DFT-r2SCAN predicts that Hf3CP2 (space group Immm) has a softest optical mode frequency at q = 0 (negative if unstable) of 89.94 cm^-1.
AK13 predicts that CdKRbO2 (space group I4mm) (remark: doubtful) has a mh* (harmonic average over directions) of 2.939 m₀.
DD-r2SCANH predicts that ilmenite cadmium metastannate (space group R-3) (ε_[11-20] = -1.5%, uniaxial) has a theoretical smallest direct gap of 3.834 eV. Experiment gives unstrained CdSnO3 (ilmenite, R-3) a band gap of 3.07 eV.
TPSS predicts that Ta7Mo (space group Cmmm) (-0.8% biaxial strain in the (010) plane) has an average DOS within approximately ±0.2 eV of the Fermi level of 1.178 states/eV per atom.
MS-PBEl predicts that MoSi5C6 (space group P3m1) has a theoretical band gap Eg of 0.00 eV.
PBEsol+D3(BJ) predicts that In3AlO6 (space group P-6m2) (+1.6% uniaxial strain along [11-20]) has a theoretical band gap Eg of 1.16 eV.
DFT-r2SCAN gives Ti3ZrB2S2 (space group P3m1) an intrinsic resistivity at 300 K of 28.9 μΩ·cm.
DFT-r2SCAN gives CrTi2 (space group Cmcm) (ε_[010] = +2.4%, uniaxial) a mean atomic volume of 15.2 Å³ per atom.